Computed values

At the r²SCAN level, K3ScH5F (space group P1) (remark: doubtful: the cell and its end members may not have kept one structure) shows an E_mix (ref. K3ScF6 and K3ScH6, both C2/m) of -2.843 meV atom⁻¹.